Simulation summary

Calculations on NO adsorbed on Cu(111) (0.9 nm² cell) with rev-vdW-DF2 (remark: lies above a mixture of thinner and denser layers in rev-vdW-DF2) yield a mean adsorption energy per adsorbate (negative if bound) (15.5 per nm²) of -0.96 eV. Calculations on the etch step *Al + *OH + HCl(g) + H2O(g) → *Al-Cl + H2O(g) + H2O(g) (HCl turning OH into H2O, with H2O as the proton's relay) on amorphous Al$_{2}$O$_{3}$ (7.2 OH/nm²) (1.11 nm² cell) with r2SCAN+rVV10 (remark: not checked against measurements; a barrierless path may exist; a higher saddle may lie on the way; one patch of a glass that a learned potential made; other bonds change too; the saddle covers only a later part of the step; the saddle may be that of another motion; the surface is metastable, as it has a lower form) yield an activation barrier (from an intermediate) of 0.18 eV, a transition-state energy (relative to the separated reactants) of -1.46 eV and an overall barrier (largest rise from any state to a later one, desorption included) of 1.27 eV. Calculations on the gas-phase dissociative electron attachment e⁻ + AsH2(SiMe3) → AsH(SiMe3) + H⁻ with B2GP-PLYP-D3(BJ)//ωB97X-D3(BJ) (remark: not checked against measurements) yield a thermochemical threshold energy at 0 K of 2.52 eV. With r2SCAN + transition-state theory with r2SCAN vibrations, we obtain for the Si adatom on a ThSi$_{2}$-type LaSi$_{2}$(101) surface whose outermost layer is silicon (ideal cut) (remark: this method missed its lab check on pure metals' adatoms; its lowest form is Si vacancy plus 2 × Si adatom; a lower path may exist; another, rearranged cut of this plane is lower; this ideal face wouldn't be stable in equilibrium) a log10 of the defect's own diffusion coefficient in cm²/s at 300 °C (across [010]) of -15.5. Calculations on the etch reaction ZnF2(s) + 2 CO(g) → ZnF2(CO)2(g) of bulk ZnF2 (P42/mnm) with ωB97M-V//r2SCAN+rVV10 (remark: only r2SCAN+rVV10 has a lab check's verdict) yield an overall reaction energy per atom removed of 2.37 eV. Calculations on an O atom (bonded to 2 In and 1 Ga at 1.86 to 2.17 Å) in amorphous InGaO_x (In/Ga = 1/1) (defect-free, quenched sample 2) with r2SCAN with semicore states (remark: such values missed their lab check; a learned potential made the glass) yield a quadrupole coupling C_Q of ¹⁷O of 5.48 MHz. With PBEsol, we obtain for wurtzite-structure AlN with an overall cation-site Sc fraction of 50% and the dopants placed only in every other basal plane (stress-free, Al24Sc24N48 cell) (remark: the same calculation in r2SCAN+rVV10 missed its lab check; functionals disagree widely) an electromechanical coupling kt² of 19.4 %. With RPBE on r2SCAN geometries, we obtain for copper diffusing by the vacancy mechanism in cubic titanium nitride (TiN) (Fm$\bar{3}$m, no. 225) (on Ti's site, paired with a vacancy of Ti) (remark: the same calculation in r2SCAN missed its lab check) an activation energy of diffusion at a fixed vacancy concentration of 2.65 eV. With HSE06 on r2SCAN geometries, we obtain for an O atom (bonded to 1 In and 3 Zn; 3.25 Å from the defect) at interstitial H (charge -1; as H on metal; nearest metals Ga at 1.7 Å, Zn at 1.7 Å, Zn at 2.8 Å, Ga at 3.1 Å and Zn at 3.2 Å) in amorphous InGaZnO$_{4}$ (remark: such values missed their lab check; a learned potential made the glass; usually not the lowest form at this charge) a quadrupole coupling C_Q of ¹⁷O of 2.88 MHz. Calculations on a single gas-phase pair of neutral Tc and Cd atoms (lowest electronic state found, relative to the separate atoms) with scalar-relativistic CCSD(T) (remark: not checked against measurements) yield an interaction energy (0.9 Å apart) of 349.7 eV, an interaction energy (1 Å apart) of 219.8 eV, an interaction energy (1.1 Å apart) of 142.8 eV, an interaction energy (1.2 Å apart) of 94.97 eV, an interaction energy (1.3 Å apart) of 63.97 eV and an interaction energy (1.5 Å apart) of 30.05 eV. Calculations on an isolated Zn atom dissolved in sp²-bonded a-BN (charge +2, Fermi level at mid-gap, mean over cells' lowest sites) with r²SCAN (remark: not checked against measurements; the glass is a bond-switching model; the glass settled further in some cells) yield a solution energy (against bulk Zn) of 1.63 eV and a solution energy (against a free Zn atom) of 0.16 eV. With r²SCAN, we obtain for NiAl (Pm-3m) (in biaxial tension in (100), equal strains in the plane, free along its normal) (remark: past the first instability in r2SCAN) a volume change (at 8% biaxial strain) of 8.4 %, a volume change (at 10% biaxial strain) of 11.4 %, a volume change (at 12% biaxial strain) of 14.5 %, a volume change (at 14% biaxial strain) of 17.9 %, a volume change (at 16% biaxial strain) of 21.6 % and a volume change (at 18% biaxial strain) of 25.2 %. With transition-state theory on r2SCAN+rVV10, we obtain for bis(cyclopentadienyl)dihydridomolybdenum adsorbed on a full inhibitor layer of (dimethylamino)trimethylsilane (bound by SiMe3(NMe2) → SiC5H14N* + ½ H2; 2.0 per nm²) on bare Mo(110) surface (1.54 nm² cell, gas at 10 Pa) (remark: not checked against measurements; it binds more strongly between the inhibitors; rates may be too high at low temperature; with estimated vibrations) a log10 of the equilibrium fractional coverage by the intact molecule, ignoring reactions (250 °C) of -7.7. Calculations on Cl atom elimination upon electron attachment to isolated SiCl$_{2}$(NH$_{3}$) yielding SiCl(NH$_{3}$)⁻ as fragments held weakly together with CCSD(T)//ωB97X-D3(BJ) (remark: not checked against measurements) yield a thermochemical threshold energy at 0 K of 3.79 eV. With optB88-vdW on rev-vdW-DF2 geometries, we obtain for an ordered monolayer of the thiol C4H10S (R-SH → RS* + ½ H2, R = butyl) on pristine Ta(110) (remark: not checked against measurements; a small difference, which magnifies errors) a reaction energy per added molecule (on going from 3.72 to 4.35 per nm², negative if favourable) of -2.8 eV and a reaction energy per added molecule (on going from 4.35 to 5.21 per nm², negative if favourable) of -2.1 eV. Calculations on a Ga atom (with a share of the trapped electrons; neighbours O at 1.84, 1.92 and 1.95 Å; nearest metal Zn at 2.35 Å; 2.82 Å from the defect) at interstitial H (charge -1; as a hydroxyl; nearest metals Zn at 2.3 Å, In at 2.6 Å, Ga at 2.7 Å, In at 2.8 Å and Ga at 2.8 Å) in amorphous InGaZnO_x (In/Ga/Zn molar ratio 1/1/4) with r²SCAN (remark: a learned potential made the glass; it may ionize in a larger cell; metals trap two of the electrons, and in HSE06 such forms are almost never as stable as charge +1) yield a gain of s electrons in the atom's sphere (relative to the same atom without the defect) of 0.15.